DFT results

yavapaiite-type BaHfO$_8$P$_2$ / HSE / calculated largest energy gap near the Fermi level: 6.744 eV / calculated HOMO-LUMO gap: 6.744 eV
Cd$_3$SSe$_5$Zn$_3$ in P1, no. 1, S$_\text{i}^{×}$, 24-atom supercell, elemental reference states / r²SCAN / E$_{form}$: 1.57 eV
YRh2Zn3 in P6/mmm, Ag substituting for Rh, 1 in 12 / GGA-PBEsol / mean density of states in a window of roughly ±0.4 eV centred on E$_F$: 0.588 states/eV per atom
WB in C2/c / r²SCAN / mean density of states in a window of roughly ±0.4 eV centred on E$_F$: 0.354 states/eV per atom
Ba$_3$Sb$_3$Y in C2/c, no. 15, Ca$_\text{Ba}$ (4-fold site), 1 out of 12 / LDA (remark: doubtful: it includes the strain energy of another functional's geometry) / substitution energy: 0.33 eV
MgLa3Y2 in P4/mmm / GGA-PBEsol / formation energy: 0.00 eV per atom
C38-type manganese aluminum germanide, Ni$_\text{Ge}$, 25% Ni substitution / MS-B86bl / mean density of states in a window of roughly ±0.4 eV centred on E$_F$: 0.438 states/eV per atom / spin polarization ratio near the Fermi energy: -14.06 % / total magnetic moment per cell: 8.785 μB / maximum site-projected spin moment: 2.205 μB
AuAg4In in Cmmm, (100) surface, 6.1 Å film / r2SCAN+SOC / calculated band gap: 0.00 eV